Simulation summary

the first intermediate in the aqueous cleavage of the Si-N bond of SiF3-NHSiH3 (a cluster model of silicon nitride) by HF, 1 further explicit water, etchant at 1 mol/L, associative path; at this point: adduct by ωB97M-V/SMD//B3LYP-D4 -> Si-N Wiberg bond order (bond to the leaving group) 0.80, intrinsic atomic orbital charge on the central Si 2.00 e, intrinsic atomic orbital charge on the leaving N -1.20 e
third saddle point along the aqueous acidic hydrolysis path of the Si-N bond of Si(NHSiH3)2F-NHSiH3 (cluster model for silicon nitride) with H3O⁺, 3 further explicit waters, etchant at 1 mol/L, associative path; at this point: H transfer by ωB97M-V/SMD//B3LYP-D4 -> Si-N Wiberg bond order (bond to the leaving group) 0.43, intrinsic atomic orbital charge on the leaving N -0.93 e
second transition state for Si-N bond cleavage in the silicon nitride cluster model Si(NH2)2(OH)-NHSiH3 by HF in water, 4 further explicit waters, etchant at 1 mol/L, associative path; at this point: H transfer by ωB97M-V/SMD//B3LYP-D4 -> Si-N Wiberg bond order (bond to the leaving group) 0.55, intrinsic atomic orbital charge on the central Si 1.82 e, intrinsic atomic orbital charge on the leaving N -1.04 e
first intermediate in solution-phase (aqueous) Si-N bond cleavage of Si(NH2)(OH)2-N(SiH3)2, a Si₃N₄ cluster model, by H3PO4 together with H3O⁺, 3 further explicit waters, etchant at 1 mol/L, its parts already together, associative path; at this point: adduct by ωB97M-V/SMD//B3LYP-D4 -> Si-N Wiberg bond order (bond to the leaving group) 0.68, intrinsic atomic orbital charge on the central Si 1.81 e, intrinsic atomic orbital charge on the leaving N -1.35 e
first intermediate formed when HF2⁻ cleaves the Si-N bond of SiF3-NHSiH3 (a silicon nitride model cluster) in water, 2 further explicit waters, etchant at 1 mol/L, associative path; at this point: adduct by ωB97M-V/SMD//B3LYP-D4 -> Si-N Wiberg bond order (bond to the leaving group) 0.74, intrinsic atomic orbital charge on the central Si 2.00 e, intrinsic atomic orbital charge on the leaving N -1.19 e